Computed values

Ag2LaAs2 (P-3m1), on the lattice of Mg2LaAs2
functional: hybrid DFT (HSE06)
calculated Eg: 0.00 eV

ordered GaP₀.₈Sb₀.₂ (R3m), P = 1.5 GPa
functional: DFT (r2SCAN)
cell parameter a: 3.924 Å
lattice parameter c: 48.22 Å
ρ_calc: 4.604 g/cm3
mean nearest-neighbour (NN) spacing: 2.367 Å
smallest first-neighbour distance of phosphorus: 2.328 Å
longest center-to-vertex distance in the P coordination polyhedron: 2.385 Å

Mo₃TiV₂C₆ (P3m1)
functional: vdW-DF-C09
N(E) within ~0.4 eV of EF: 0.536 states/eV per atom

HfZr4 (Immm), -2% biaxial strain in the (010) plane
functional: r2SCAN+SOC
N(E) within ~0.2 eV of EF: 0.815 states/eV per atom
strain-induced change in total energy: 12.00 meV/atom
average in-plane stress (tensile positive): -4.400 GPa